Computed values

| crystal | space group | method | result |
|---|---|---|---|
| IrTe₆I₃ | R3̄c | r2SCAN+rVV10 | energy above the convex hull 0.0 meV atom⁻¹; cohesive energy of the solid 2.91 eV/atom; density 6.45 g/cc; formation enthalpy with spin-orbit coupling -0.192 eV/atom |
| CaZn2N2 | P-3m1 | r2SCAN | first-order pressure coefficient of the electronic gap 33.7 meV/GPa; calculated hydrostatic deformation potential of the gap (dE_g/dlnV) -4.55 eV; calculated dE_g^dir/d ln V -4.55 eV; incompressibility K 135 GPa |